{"formula": "gaseous TeMeCl", "xc": "PBE0-D3(BJ)", "coordination bond length Te-C, central atom to ligand [Å]": 2.126, "coordination bond length Te-Cl, central atom to ligand [Å]": 2.338, "intrinsic atomic orbital charge on the central Te [e]": 0.45, "net atomic charge of the central tellurium atom by Bader partitioning [e]": 0.66}
{"formula": "gaseous TeMeCl⁺", "case": "doublet, cation of: chloro(methyl)tellurium", "xc": "ωB97X-D3(BJ)", "Te–C distance [Å]": 2.094, "Te–Cl distance [Å]": 2.241, "C-Te-Cl bond angle [deg]": 97}
{"formula": "gaseous Te(vinyl)2", "case": "name: divinyltellurium", "xc": "ωB97X-D3(BJ)", "center–ligand internuclear distance R(Te–C) [Å]": 2.087, "C-Te-C bond angle [deg]": 95}